Computed values

At the r2SCAN meta-GGA level, Mn2Ga (space group Fmmm, orthorhombic) (remark: doubtful: the average over energy may be far from the value at the Fermi level itself, and can even change the other way) shows a density of states within about 0.4 eV of the Fermi level of 0.596 states/eV per atom.

According to GGA-PBEsol, a tantalum dopant on a titanium site (Ta_Ti) (site 2 of 2) in Zr2Ti3VC6 (space group P4/mmm, tetragonal) (1 of 12 replaced) has a density of states within about 0.4 eV of the Fermi level of 0.291 states/eV per atom.

According to HSE06 hybrid DFT, a hydrogen dopant on a nitrogen site (HN) (site 2 of 4) in Ti7NbN8 (space group R-3m, rhombohedral) (dopant: H, 12.5%) has a density of states within about 0.4 eV of the Fermi level of 0.305 states/eV per atom.

According to r²SCAN+SOC, a gallium dopant on an iridium site (GaIr) in A15 Mo3Ir (1 of 8 replaced) has a density of states within about 0.4 eV of the Fermi level of 0.953 states/eV per atom.